We ran r2SCAN+rVV10 on tetragonal P42/nmc Hf0.5Zr0.5O2 with Pr substituting 12.5% of the cation sites and charge-compensating vacancies on 3.12% of the O sites (0 GPa, Hf14Zr14Pr4O62 quasirandom supercell, single configuration) (remark: the tetragonal cell is distorted, and is tetragonal only on average) and found that its average Bader charge of Pr is 2.23 e, its average Bader charge of Hf is 2.73 e, its average Bader charge of Zr is 2.69 e and its average Bader charge of O is -1.37 e.